Si(110) surface with all other surface sites capped by H, reaction GeH3C4H9(g) → GeH2C4H9* + H* (dissociative adsorption) at two bonded surface atoms (bare Si and bare Si), in-plane supercell area 1.25 nm² by rev-vdW-DF2//r2SCAN+rVV10 (remark: not checked against measurements; other bonds change too; the product isn't quite the equation's) -> reaction energy (from the separated reactants to the product) -1.21 eV
N-MoF5* on AlN(0001) (surface Al terminated by 75% NH2 and 25% NH3), formed by reaction of MoF6 with N-H* and elimination of HF, reaction MoF5* + H2 → MoHF4* + HF, in-plane cell area 1.00 nm² by optB88-vdW//r2SCAN+rVV10 (remark: not checked against measurements; the adsorbed by-product has given its proton to another atom; the polar slab has an unscreened field; the precursor's own reaction is doubtful; the reference surface relaxed to a lower form) -> reaction energy (from the separated reactants to the adsorbed products) 0.87 eV, desorption energy of the gaseous product 0.24 eV
bare Ru(0001) surface, reaction MoO2Cl2 → MoO2Cl* + Cl* at a full inhibitor layer of butanal (bound by butanal → C4H7O* + ½ H2; 3.8 per nm²), less one molecule per cell,, in-plane cell area 1.57 nm² by rev-vdW-DF2//r2SCAN+rVV10 (remark: not checked against measurements; the inhibitors move aside, over an unknown barrier) -> reaction energy (from the separated reactants to the adsorbed products) -2.53 eV
reaction CH3NCH* → CH3N* + CH* on Si/Ti-terminated C54-TiSi2(131) (axes a < b < c) by RPBE//rev-vdW-DF2 (remark: not checked against measurements) -> reaction energy (each species adsorbed separately) -0.83 eV